DFT results

Formula & Symmetry & System & Theory & Remark & Result \\
\hline
Cd$_3$Sn$_3$S$_4$Se$_2$ & P3m1 & same cell size and shape as Pb$_3$Sn$_3$S$_4$Se$_2$ & r²SCAN & doubtful: the cells may differ in a second way, such as a distortion that only some of them made, so their differences needn't come from the stated change; without LO-TO splitting & top optical phonon 221 cm⁻¹ \\
Cu$_{10}$InSn & C2/m & - & GGA-PBEsol & - & volume 13 Å³ per atom \\
Ag$_2$InGaTe$_4$ & I$\bar{4}$2m & - & PET-OMat-S (machine-learned potential) & without LO-TO splitting & top optical phonon 192 cm⁻¹ \\
AuCu5Ga2 & I4/mmm & - & GGA-PBEsol & - & density of states within about 0.2 eV of the Fermi level 0.305 states/eV per atom \\